Task: estimate the r2SCAN result for the magnesium zirconium nitride MgZr3N (#12).
Answer: Zr–N nearest-neighbor distance 2.19 angstrom and NN Mg–Mg separation 2.87 angstrom

Task: estimate the r2SCAN result for the Hf-V-Al compound HfVAl (#74).
Answer: NN V–V separation 2.62 angstrom, NN Al–Al separation 2.64 angstrom and Hf–V nearest-neighbor distance 3.05 angstrom

Q: What does r2SCAN give for Au4Ge2Bi3 (#2)?
A: The Au–Ge nearest-neighbor distance is 2.57 angstrom and the Au–Bi nearest-neighbor distance is 2.82 angstrom.

Q: What does r2SCAN+U give for the lithium nickel platinum oxide Li3Ni2PtO6 (#12)?
A: The Pt–O nearest-neighbor distance is 2.00 angstrom, the Ni–O nearest-neighbor distance is 2.05 angstrom and the Li–O nearest-neighbor distance is 2.12 angstrom.

Task: estimate the r2SCAN+U result for CoP4O12 (#4).
Answer: P–O nearest-neighbor distance 1.48 angstrom and Co–O nearest-neighbor distance 1.92 angstrom

Q: What does r2SCAN give for the V-W-Mo compound V7W2Mo2 (#12)?
A: The V–Mo nearest-neighbor distance is 2.57 angstrom, the V–W nearest-neighbor distance is 2.61 angstrom and the NN V–V separation is 2.63 angstrom.

Task: estimate the r2SCAN result for CaTiP2O8 (#12).
Answer: P–O nearest-neighbor distance 1.50 angstrom, Ti–O nearest-neighbor distance 1.88 angstrom and Ca–O nearest-neighbor distance 2.37 angstrom

Task: estimate the r2SCAN result for the Mo-Rh compound MoRh7 (#225).
Answer: Mo–Rh nearest-neighbor distance 2.70 angstrom and NN Rh–Rh separation 2.70 angstrom

Task: estimate the r2SCAN result for RbAgSe2O8 (#12).
Answer: Se–O nearest-neighbor distance 1.61 angstrom, Ag–O nearest-neighbor distance 2.01 angstrom and Rb–O nearest-neighbor distance 2.90 angstrom

Q: What does r2SCAN give for the Mn-Fe-Al compound MnFeAl2 (#47)?
A: The Fe–Al nearest-neighbor distance is 2.57 angstrom and the Mn–Al nearest-neighbor distance is 2.64 angstrom.

Task: estimate the r2SCAN+rVV10 result for PtSnN4H12Cl6 (#64).
Answer: N–H nearest-neighbor distance 1.02 angstrom, Pt–N nearest-neighbor distance 2.05 angstrom and Sn–Cl nearest-neighbor distance 2.43 angstrom

Task: estimate the r2SCAN result for the Ba-Ca-La-Rh compound BaCa2LaRh (#123).
Answer: La–Rh nearest-neighbor distance 2.72 angstrom, Ca–Rh nearest-neighbor distance 2.95 angstrom and Ba–Ca nearest-neighbor distance 4.02 angstrom